Calculated properties

VMnGa₅(120) surface [Cmmm] by DFT (r2SCAN) -> WF 4.4 eV
Cu6ZnSi [Fm-3m], (110) surface by DFT (r2SCAN) -> WF 4.5 eV
ScTi2Co3 [P4/mmm], (103) surface by DFT (r2SCAN) -> WF 4.1 eV
IrCu3 [R-3m], (01-15) surface by DFT (r2SCAN) -> WF 5.0 eV
CeNiGa₆(001) surface [P4/mmm] by DFT (r2SCAN) -> WF 3.4 eV
ThRu₂Si₂(001) surface [I4/mmm] by DFT (r2SCAN) -> WF 2.4 eV
Sc₂Al(101̄3) surface [P6₃/mmc] by DFT (r2SCAN) -> WF 3.5 eV
half-Heusler TiFeSb(100) surface by DFT (r2SCAN) -> WF 3.3 eV
epsilon carbide (Fe₃C), (101̄1) surface plane by DFT (r2SCAN) -> WF 3.9 eV
Ti3GaO [Cmcm], (130) surface by DFT (r2SCAN) -> WF 4.0 eV
hexagonal Mn3Ge [P63/mmc], (10-10) surface by DFT (r2SCAN) -> WF 4.2 eV
TaVMo [Imma], (001) surface by DFT (r2SCAN) -> WF 3.9 eV
Nb₄FeP(332) surface [I422] by DFT (r2SCAN) -> WF 4.1 eV
ThNi₂(111) surface [Cmmm], NM calculation by DFT (r2SCAN) -> WF 3.3 eV
MnAlB(170) surface [Cmcm] by DFT (r2SCAN) -> WF 4.4 eV
ThNi2Al [P63/mmc], (11-24) surface, no spin by DFT (r2SCAN) -> WF 3.7 eV
Dy₂PdGe(012) surface [P2₁/m] by DFT (r2SCAN) -> WF 3.6 eV
Ti₂MnFe₃(101̄2) surface [P6₃/mmc] by DFT (r2SCAN) -> WF 3.8 eV
MnPtAl(101̄2) surface [P6₃/mmc] by DFT (r2SCAN) -> WF 4.5 eV
Mn₅Ir(101) surface [Cmmm] by DFT (r2SCAN) -> WF 3.9 eV
ScNi2Si2 [I4/mmm], (103) surface, no spin by DFT (r2SCAN) -> WF 4.4 eV
B1 cerium mononitride(110) surface by DFT (LDA) -> WF 2.2 eV
C40 TaSi2 [P6422], (10-11) surface by DFT (r2SCAN) -> WF 4.7 eV; vs measured: TaSi2 (P6222): work function = 4.71 eV (298 K)
Y₃Cu₂(310) surface [P4/mbm] by DFT (r2SCAN) -> WF 3.3 eV